According to rev-vdW-DF2, Ge2SSe (Cc) has a ΔH<sub>f</sub> of -0.3 eV/atom.
According to PBE, ordered Hf<sub>0.5</sub>Zr<sub>0.5</sub>GeO<sub>4</sub> (#21) has a ΔH<sub>f</sub> of -2.4 eV/atom.
At the rev-vdW-DF2 level, Mo<sub>2</sub>WNbSe<sub>8</sub> (#187) shows a ΔH<sub>f</sub> of -0.7 eV/atom.
According to PBE, Zr<sub>2</sub>SrSnO<sub>6</sub> (#123) (remark: doubtful: it includes the strain energy of another functional's geometry) has a ΔH<sub>f</sub> of -2.9 eV/atom.
According to MS2, PdPtGe (#189) has a ΔH<sub>f</sub> of -0.5 eV/atom.
At the PBE level, W<sub>2</sub>AlAgO<sub>8</sub> (#15) (remark: doubtful: it includes the strain energy of another functional's geometry) shows a ΔH<sub>f</sub> of -2.1 eV/atom.
According to MACE-MPA-0 (machine-learned potential), Mn<sub>3</sub>Ge (#221) has a ΔH<sub>f</sub> of -0.1 eV/atom.
According to PW91, ordered Ba<sub>0.5</sub>Ca<sub>0.5</sub>HfO<sub>3</sub> (#123) has a ΔH<sub>f</sub> of -3.4 eV/atom.
According to SevenNet-0 (machine-learned potential), NbMoCSi (P3m1) (P3m1 order with 57% unlike pairs) has a ΔH<sub>f</sub> of -0.3 eV/atom.
According to PBEsol, ordered HfS<sub>1.25</sub>Se<sub>0.5</sub>Te<sub>0.25</sub> (#8) has a ΔH<sub>f</sub> of -1.4 eV/atom.
At the PBEsol level, CuSe<sub>3</sub> (#123) shows a ΔH<sub>f</sub> of 0.1 eV/atom.
At the PET-OMAD-S (machine-learned potential) level, AlIn<sub>2</sub>BN<sub>4</sub> (#8) shows a ΔH<sub>f</sub> of -0.3 eV/atom.